Simulation summary

According to DFT (r2SCAN), half-Heusler HfCoSb [F-43m, #216] (remark: without LO-TO splitting) has a maximum zone-center phonon frequency (no LO-TO splitting) of 236 cm-1.

At the r²SCAN+rVV10 level, GeSeS [Pmm2, #25] shows an average phonon frequency ⟨ω⟩ of 197 cm-1, a Debye temp. (from avg. phonon frequency) of 379 K, a largest frequency gap in the phonon band structure of 23 cm-1, a zero-point vibrational energy of 36.7 meV/atom and an isochoric specific heat capacity (298 K) of 0.371 J/g·K.

According to r²SCAN+U, K2CrOF5 [Cmcm, #63] (remark: without LO-TO splitting) has a maximum zone-center phonon frequency (no LO-TO splitting) of 997 cm-1.

According to DFT (r2SCAN), Rb2BeF4 [Pnma, #62] has an rms atomic displacement of rubidium per Cartesian direction at 0 K of 0.051 Å, an rms atomic displacement of beryllium per Cartesian direction at 0 K of 0.064 Å and an rms atomic displacement of fluorine per Cartesian direction at 0 K of 0.074 Å.